Calculated properties

At the r2SCAN level, Ir$_4$LaCsSi$_4$ (P4/nmm) shows a ρ of 9.10 g/cm3, an energy relative to the most stable decomposition products of 39 meV atom⁻¹, a cohesive energy (E$_{coh}$) of 5.99 eV/atom and an electronic density of states at the Fermi level N(E$_F$) of 0.34 per eV per atom.

According to r2SCAN, L12 TiIr3 (Pm-3m) has a ρ of 18.17 g/cm3, an energy relative to the most stable decomposition products of -109 meV atom⁻¹, a cohesive energy (E$_{coh}$) of 7.27 eV/atom and an electronic density of states at the Fermi level N(E$_F$) of 0.67 per eV per atom.

According to r²SCAN+rVV10, HfMgLu$_2$Te$_6$ (P-31m) has a ρ of 7.12 g/cm3, an energy relative to the most stable decomposition products of 37 meV atom⁻¹ and a cohesive energy (E$_{coh}$) of 4.51 eV/atom.

At the r2SCAN level, 1T-Sc$_2$CCl$_2$ shows a ρ of 3.06 g/cm3 and a cohesive energy (E$_{coh}$) of 5.48 eV/atom.

According to r2SCAN, Hf4Zr8C8S5 (Pm) has a ρ of 7.49 g/cm3, an energy relative to the most stable decomposition products of 48 meV atom⁻¹, a cohesive energy (E$_{coh}$) of 7.22 eV/atom and an electronic density of states at the Fermi level N(E$_F$) of 0.19 per eV per atom.

According to r2SCAN, zircon-type ScVO4 (I41/amd) has a ρ of 3.78 g/cm3, an energy relative to the most stable decomposition products of -55 meV atom⁻¹ and a cohesive energy (E$_{coh}$) of 6.48 eV/atom. In the lab, it shows a density of 3600 kg/m³.

At the r2SCAN level, Ni4Sn3Sb9 (Cm) shows a ρ of 7.32 g/cm3, an energy relative to the most stable decomposition products of 18 meV atom⁻¹, a cohesive energy (E$_{coh}$) of 3.33 eV/atom and an electronic density of states at the Fermi level N(E$_F$) of 0.31 per eV per atom.

At the r²SCAN+rVV10 level, HfPb$_2$S$_4$ (Pbam) shows a ρ of 6.99 g/cm3, an energy relative to the most stable decomposition products of 28 meV atom⁻¹ and a cohesive energy (E$_{coh}$) of 4.74 eV/atom.

According to r2SCAN, ScCo$_{15}$Zn$_8$S$_{32}$ (R-3m) has a ρ of 4.59 g/cm3 and a cohesive energy (E$_{coh}$) of 3.94 eV/atom.

According to r²SCAN+rVV10, SnKP (P6$_3$mc) has a ρ of 3.60 g/cm3, an energy relative to the most stable decomposition products of -44 meV atom⁻¹ and a cohesive energy (E$_{coh}$) of 3.10 eV/atom.

At the r2SCAN level, HfSiAs (Pnma) shows a ρ of 8.81 g/cm3, an energy relative to the most stable decomposition products of 61 meV atom⁻¹, a cohesive energy (E$_{coh}$) of 5.34 eV/atom and an electronic density of states at the Fermi level N(E$_F$) of 0.39 per eV per atom.

At the r2SCAN level, CuTi$_{24}$Hf$_8$C$_{20}$S$_{16}$ (P-3m1) shows a ρ of 6.22 g/cm3, an energy relative to the most stable decomposition products of 70 meV atom⁻¹, a cohesive energy (E$_{coh}$) of 6.59 eV/atom and an electronic density of states at the Fermi level N(E$_F$) of 0.30 per eV per atom.

At the r²SCAN+rVV10 level, GaRb$_2$Sb$_2$ (Pnma) shows a ρ of 4.22 g/cm3, an energy relative to the most stable decomposition products of -50 meV atom⁻¹ and a cohesive energy (E$_{coh}$) of 2.59 eV/atom.

At the r2SCAN level, CoLaSb$_2$ (P4/nmm) shows a ρ of 7.39 g/cm3, an energy relative to the most stable decomposition products of 85 meV atom⁻¹, a cohesive energy (E$_{coh}$) of 4.17 eV/atom and an electronic density of states at the Fermi level N(E$_F$) of 0.42 per eV per atom.

At the r2SCAN level, Ti2FeZn2 (I4/mmm) shows a ρ of 6.46 g/cm3, an energy relative to the most stable decomposition products of 95 meV atom⁻¹, a cohesive energy (E$_{coh}$) of 3.57 eV/atom and an electronic density of states at the Fermi level N(E$_F$) of 0.57 per eV per atom.

At the r2SCAN level, Co4Ge5 (P-4c2) shows a ρ of 8.05 g/cm3, an energy relative to the most stable decomposition products of 73 meV atom⁻¹, a cohesive energy (E$_{coh}$) of 4.28 eV/atom and an electronic density of states at the Fermi level N(E$_F$) of 0.06 per eV per atom.